{"compound": "Al10WNb", "space_group": "P312, trigonal", "system": "neutral missing Al atom (VAl) (site 4 of 5), 36-atom host supercell, chemical potentials taken from the elemental phases", "method": "MACE-MPA-0 (machine-learned potential)", "formation enthalpy [eV]": 1.52}
{"compound": "ordered Sn0.125Si0.375Ge0.5", "space_group": "Cm, monoclinic", "system": "Si-site Al (AlSi) (site 1 of 3), 1 out of 12", "method": "r²SCAN", "D(E) averaged from about 0.4 eV below to about 0.4 eV above E_F [states/eV per atom]": 0.103}